Computed values

pristine (1-102) facet of α-phase Al$_2$O$_3$, reacted H2S (split into SH (on Al) and H (on O)), 0.82 nm⁻² coverage / r2SCAN on r2SCAN+rVV10 geometries (remark: other products may be lower) / vacuum-level shift upon adsorption (vs. the adsorbate-free surface) 0.40 eV
pristine amorphous HfO$_2$, reaction HfCl4 → HfCl3* + Cl* (dissociative adsorption), 1.19 nm² surface cell / rev-vdW-DF2//r2SCAN+rVV10 (remark: not checked against measurements; includes a rearrangement of the surface; one patch of a glass that a learned potential made) / E$_{ads}$ before reaction (negative = bound) -3.01 eV
amorphous In-Zn-O with In:Zn = 1:5, Zn atom (bonded to 4 O; 3.25 Å from the defect) at an O vacancy holding one H (charge -1; as H on metal; the missing O was bonded to 1 In and 3 Zn; nearest metals Zn at 1.8 Å, Zn at 2.0 Å, Zn at 2.2 Å, In at 2.7 Å and Zn at 3.0 Å) / HSE06 on r2SCAN geometries (remark: such values missed their lab check; a learned potential made the glass; it may ionize in a larger cell; metals trap two of the electrons, and in HSE06 such forms are almost never as stable as charge +1; includes a lasting rearrangement of the glass) / ⁶⁷Zn quadrupolar coupling constant C_Q 15.9 MHz
clean In$_{0.5}$Ga$_{0.5}$As(110), surface As atom (bonded to H, 2 Ga and In; 0.6 Å below the adsorbate-free surface's top heavy atom) beside reacted HCl (split into Cl (on In) and H (on As)), 0.69 nm⁻² coverage / HSE06 ΔSCF on r2SCAN+rVV10 geometries (remark: its lab check passed, but had no case like this; the alloy is an ordered stand-in; its calibration, in a metal, may not carry over; other products may be lower) / E$_B$(As 3d5/2) (adsorbate-free surface E$_{vac}$ = 0, calibrated to one experimental line) 46.27 eV
ZnF$_2$ (bulk) (space group P42/mnm), etch reaction ZnF2(s) + Hacnac(g) → ZnF(acnac)(g) + HF(g) (acnac = 4-iminopent-2-en-2-olate) / rev-vdW-DF2//r2SCAN+rVV10 (remark: only r2SCAN+rVV10 has a lab check's verdict) / overall ΔE per removed atom 1.71 eV
β-Ga2O3 (space group C2/m), N on O's site next to a vacancy of Ga, on the Ga site with 4 O neighbours at a mean 1.84 Å and the O site with 3 Ga neighbours at a mean 1.87 Å, net spin 1 μB at charge -1 and 0 μB at charge -2, in a metastable form at charge -1 / DD-r2SCAN + one-dimensional multiphonon theory with HSE06 coupling (remark: one charge is never the lowest (negative U); the host also self-traps holes; from an extrapolated curve; depends on where the coupling is taken; such values missed their lab check badly, and real capture can be far faster) / direct multiphonon hole capture cross-section at room temperature, charge state -2 3.2e-17 cm²
the aqueous cleavage of the Ge-Ge bond of GeH(GeH3)(OH)-GeH3 (a cluster model of germanium) by HF2⁻ with NH4⁺, 3 further explicit waters, etchant at 1 mol/L, its parts already together, direct path with no adduct / LC-ωPBE-D3(BJ)/SMD//B3LYP-D4 (remark: this method missed its lab check; the change with temperature is unreliable; a lower path may exist; ωB97M-V's barriers for Ge and SiGe are far above those from measured etch rates) / log10 of the reaction rate per bond in 1/s from the Eyring equation at 80 °C with the preassociated etchant complex at 1 M -11.2
AlN(10-10) with NH$_2$ and H coadsorbed on all surface Al and N sites, respectively (one per site), reaction N-H* + Ti(NMe2)4 → N-Ti(NMe2)3* + HNMe2 (first ligand exchange), 0.93 nm² surface cell / rev-vdW-DF2//r2SCAN+rVV10 (remark: not checked against measurements; other bonds change too) / reaction energy with reactants and products at infinite separation 0.59 eV / reaction energy from isolated reactants to adsorbed products (before desorption) -0.17 eV / energy change on desorption of the product molecule (adsorbed → gas) 0.76 eV
amorphous Ga-Zn-O with Ga:Zn = 5:1, O atom (neighbours Ga at 1.84 Å (which has 4 O), Ga at 1.89 Å (5 O), Zn at 2.02 Å (5 O)), pristine, quenched model 8, 1 eV broadening, energies calibrated against the measured ZnO peak / LAK with a full core hole on r2SCAN geometries (remark: such values missed their lab check; a learned potential made the glass) / leading-edge position of the O K-edge XAS at σ$_{abs}$ = 0.25 Mb 532.61 eV / center of gravity of the O K-edge absorption from 528 to 548 eV 538.47 eV / energy of the sole O K-edge XANES peak 536.4 eV
amorphous-phase In$_2$O$_3$, O atom (bonded to 4 In; 2.99 Å from the defect) at an O vacancy (charge +2; the missing O was bonded to 4 In; nearest metals In at 2.1 Å, In at 2.3 Å, In at 2.6 Å, In at 2.7 Å and In at 3.3 Å) / LAK on r2SCAN geometries (remark: such values missed their lab check; a learned potential made the glass) / ¹⁷O NMR quadrupolar coupling parameter C_Q -2.50 MHz
Cl interstitial in 2:1:2 (In:Ga:Zn) amorphous In-Ga-Zn oxide, averaged over sites / HSE06 (relaxed in HSE06) (remark: a learned potential made the glass; not checked against measurements; a lower hop is often missed; one hop doesn't show how mobile it is) / minimum migration barrier for a single Cl hop in the -1 charge state 1.34 eV
(101) face of α-cristobalite (SiO$_2$) bearing 4.9 single silanols (≡Si–OH) per square nanometre, reaction O-Zr(NEtMe)(OH)2* + H2O → O-Zr(OH)3* + HNEtMe (co-reactant's ligand exchange; following O-H* + Zr(NEtMe)4 → O-Zr(NEtMe)3* + HNEtMe and then O-Zr(NEtMe)3* + H2O → O-Zr(NEtMe)2(OH)* + HNEtMe and then O-Zr(NEtMe)2(OH)* + H2O → O-Zr(NEtMe)(OH)2* + HNEtMe; the grafted Zr is bonded to one O and one OH of the surface), 1.63 nm² surface cell / r2SCAN+rVV10 (remark: not checked against measurements) / E$_{ads}$ before reaction (negative = bound) -0.75 eV / reaction energy with reactants and products at infinite separation -0.55 eV / reaction energy from isolated reactants to adsorbed products (before desorption) -1.65 eV / energy change on desorption of the product molecule (adsorbed → gas) 1.10 eV
zinc-blende GaAs (space group F-43m), Ta on Ga's site, charge +2, no free-carrier scattering / r2SCAN + T-matrix and Boltzmann transport (remark: this method missed its lab check on dopants that give free carriers; the defect's scattering is probably a little low) / phonon thermal conductivity at room temperature and a defect density of 1 × 10¹⁷ cm⁻³ 42.5 W/(m·K) / k$_L$ (300 K, defect conc. 1e18 cm⁻³) 41.8 W/(m·K) / lattice thermal conductivity at room temperature for a defect concentration of 1 × 10¹⁹ cm⁻³ 36.6 W/(m·K) / lattice heat conductivity for 1 × 10²⁰ defects per cubic centimetre at room temperature 20.7 W/(m·K) / lattice part of the thermal conductivity at room temperature with 1 × 10²¹ defects per cm³ 7.60 W/(m·K)
amorphous In-Zn oxide (In:Zn = 1:2), Zn atom (bonded to 5 O; 3.68 Å from the defect) at an O vacancy with one H 2.9 Å away (charge -1; as H on metal; the missing O was bonded to 1 In and 3 Zn; the metals nearest to the vacant site are Zn at 1.5 Å, Zn at 1.6 Å, Zn at 1.9 Å, In at 2.7 Å and In at 2.9 Å) / r2SCAN (remark: such values missed their lab check; a learned potential made the glass; metals trap two of the electrons, and in HSE06 such forms are almost never as stable as charge +1) / ⁶⁷Zn quadrupolar coupling constant C_Q 17.1 MHz / electric field gradient asymmetry parameter 0.64
amorphous Ga-Zn-O with Ga:Zn = 2:1, Ga atom (bonded to 4 O at 1.83 to 1.91 Å), pristine structure from quench run 4 / LAK on r2SCAN geometries (remark: such values missed their lab check; a learned potential made the glass) / ⁷¹Ga quadrupole coupling C_Q (eQV_zz/h) 18.2 MHz
the reaction H2O* → OH* + H* on Ru(10-15) precovered with 1.2 dmbd per nm², 1.69 nm² cell, dmbd: 2,3-dimethylbutadiene / RPBE//rev-vdW-DF2 (remark: the clean surface's cell may differ in width) / E$_{TS}$(covered) − E$_{TS}$(clean), both relative to the gas phase 0.01 eV
amorphous In-Ga-Zn oxide (In:Ga:Zn = 3:1:1), O atom (bonded to 3 In and 1 Zn; 3.64 Å from the defect) at an O vacancy with one H 2.1 Å away (charge -1; as H on metal; the missing O was bonded to 1 In and 3 Zn; the metals nearest to the vacant site are Zn at 1.6 Å, Zn at 1.9 Å, In at 2.0 Å, Zn at 2.7 Å and Zn at 3.3 Å) / HSE06 on r2SCAN geometries (remark: such values missed their lab check; a learned potential made the glass; it may ionize in a larger cell; metals trap two of the electrons, and in HSE06 such forms are almost never as stable as charge +1) / ¹⁷O NMR quadrupolar coupling parameter C_Q 2.39 MHz
reaction CuH* → Cu* + H* on Al/Cu-terminated θ-CuAl2(101) / RPBE//rev-vdW-DF2 / activation barrier relative to the adsorbed reactant 0.08 eV
rhodium silicide RhSi (space group Pnma, No. 62), freestanding [010]-oriented nanowire, 1.06 nm in diameter,, wire stoichiometry Rh$_{10}$Si$_{10}$, 20 atoms in the 1D unit cell / PBEsol on rescaled r2SCAN geometries (remark: functionals differ widely on its moments) / largest local magnetic moment on any atom 0.00 μ_B
rutile GeO$_2$ (space group P4$_2$/mnm, No. 136), N$_\text{O}$-v$_\text{O}$ associate, charge 0, spin 1/2, about C2v symmetry, nucleus: Ge with 5 O at 1.83 to 1.87 Å, with the most spin / HSE06 (remark: this charge is never the stable one; the sign means little, as η is near 1) / ⁷³Ge quadrupolar coupling constant 18.4 MHz / asymmetry parameter η 0.98
a-InGaZnO$_4$ cooled at a rate of 270 × 10¹² K/s, In atom (bonded to 6 O; 3.83 Å from the defect) at an O vacancy with one H 4.0 Å away (charge -1; as H on metal; the missing O was bonded to 2 In and 1 Ga; the metals nearest to the vacant site are Zn at 1.7 Å, In at 2.0 Å, In at 2.5 Å, Zn at 3.0 Å and Ga at 3.5 Å) / r2SCAN (remark: such values missed their lab check, which had only other elements; a learned potential made the glass; it may ionize in a larger cell; metals trap two of the electrons, and in HSE06 such forms are almost never as stable as charge +1) / ¹¹⁵In quadrupole coupling C_Q (eQV_zz/h) 260 MHz / electric field gradient asymmetry parameter 0.26
CN$_4$Si$_2$ (space group Aea2, No. 41), Cd$_\text{C}$, chemical potentials referenced to the elemental phases / rev-vdW-DF2 with HSE06 band edges (remark: not converged with the cell's size; not checked against measurements) / ΔH$_f$ (E$_F$ = E$_{VBM}$ + E$_g$/2) 3.07 eV / thermodynamically stable charge state at E$_F$ = E$_{VBM}$ + E$_g$/2 0.00 e
chlorine adatom on Si-terminated Mo$_3$Si(110) bearing 8.9 preadsorbed chlorine atoms per square nanometre, 1.35 nm² surface supercell / r2SCAN+rVV10//rev-vdW-DF2 (remark: the same calculation in rev-vdW-DF2 missed its lab check on clean surfaces; the layer rearranges into a higher form than its reference, and a lower one may exist) / adsorption energy E$_{ads}$ (negative = bound) -2.18 eV / change in adsorption energy relative to the clean surface (positive = weaker binding) 1.17 eV
a single Ag adatom at an A step (with a square microfacet) of Pt(111) / RPBE / energy change on moving from the terrace to the foot of the step -0.478 eV
gallium nitride GaN, Mn$_\text{Ga}$-Li$_\text{i}$ associate, charge 0, spin 5/2, about Cs symmetry, nucleus: Ga with 4 N at 1.92 to 1.96 Å, 3.18 Å from the atom with the most spin, mean of 2 alike / HSE06 (remark: the isotropic part lacks core polarization) / isotropic hf interaction constant a of ⁶⁹Ga 7.09 MHz / axial hyperfine coupling constant b of ⁶⁹Ga (with A∥ = a + 2b) 0.53 MHz
Ge-H scission by NH$_2$O⁻ (aq., GeH$_2$(SiH$_3$)-H cluster for SiGe), microsolvated by 3 extra waters, 1 mol/L etchant, associative route / PBE0-D3(BJ)/SMD//B3LYP-D4 (remark: this method missed its lab check; in ωB97M-V/SMD it lies below a neighboring minimum, so is no barrier from that side) / Gibbs free energy change at 25 °C from the separated reactants to transition state 1 (Ge-O bond-forming step) 80.3 kJ mol⁻¹
amorphous 2:1:3 indium-gallium-zinc oxide, O atom (neighbours Ga at 1.99 Å (which has 5 O), Zn at 2.03 Å (4 O), Zn at 2.03 Å (4 O), In at 2.22 Å (5 O); 2.44 Å from the defect) at an O vacancy holding one H (charge +1; as H on metal; the missing O was bonded to 3 In and 1 Zn; nearest metals In at 2.0 Å, In at 2.1 Å, Zn at 2.5 Å, In at 2.6 Å and Zn at 3.2 Å) / r2SCAN ΔSCF (remark: not checked against measurements; a learned potential made the glass; without the cell's charged background, about 0.2 eV higher per unit of positive charge) / oxygen 1s core-level binding energy minus its mean value in the film without defects 0.03 eV
H elimination from adsorbed SiH$_3$CH$_3$ to adsorbed SiH$_2$CH$_3$ on Si-terminated PtSi(011) (lattice axes b < a < c) carrying 6.3 Cl/nm², 1.58 nm² surface supercell / harmonic transition-state theory on rev-vdW-DF2 (remark: this method missed its lab check on clean surfaces' barriers; the surface itself rearranges) / decadic logarithm of the forward rate coefficient in s⁻¹ at 200 °C 5.1 / decadic logarithm of the forward rate coefficient in s⁻¹ at 300 °C 6.0 / decadic logarithm of the forward rate coefficient in s⁻¹ at 400 °C 6.7 / log10 of the site-normalized backward rate constant in s⁻¹ at unit coverages, 300 °C 7.9 / log10 of the reactive sticking probability at 300 °C, assuming no blocking by the layer -7.4
post-reaction complex for the gas-phase ligand metathesis IrCl₃ + SiH₂Cl₂ → IrHCl₂ + SiHCl₃, triplet electronic state / PBE0-D3(BJ)//ωB97X-D3(BJ) (remark: not checked against measurements; strong spin-orbit coupling is left out) / 298 K enthalpy referenced to the isolated reactants -130.3 kJ mol⁻¹
N$_2$OSi$_2$, nitrogen recoil atom, Si2N2O-type structure (a > b > c), 3 Si neighbours, 200 atoms, 0 K, knock-on launched ≈3° from [-100], 76° off the nearest bonded-neighbour direction, 0.2 Å impact parameter with the N atom 3.9 Å ahead, single 18.8 eV recoil / RPBE on r2SCAN geometries (remark: not checked against measurements) / stored energy of the relaxed damage 7.49 eV
h-BN (space group P63/mmc), N on B's site next to a vacancy of B, at the measured lattice, charge +2, C2v symmetry / PBEsol (remark: the defect's name may not fit its relaxed structure) / mean d(N-N) over 2 N neighbours of one of the defect's two N atoms 1.340 angstrom / 2nd-shortest N-N bond length at the defect 1.334 angstrom
As substituting for Si at the metastable form of the coincidence interface of tetragonal MoSi2(110) with O-terminated α-quartz SiO2(0001), one solute atom per 1.59 nm², matched at 9:7 surface cells, rotated by 19°, SiO2 strained by 4.4% and 4% / PBEsol (remark: the same calculation in r2SCAN missed its lab check; an idealized interface, with no sites tried inside the SiO2; the partner has distorted; the clean interface may be only metastable; the conductor would break within itself first; the fracture surfaces are metastable; the bare oxygen-rich face may have a lower form) / Rice-Wang change in cleavage work per impurity atom (negative when embrittling), impurity left on the MoSi$_2$ side of the cleaved interface -1.35 eV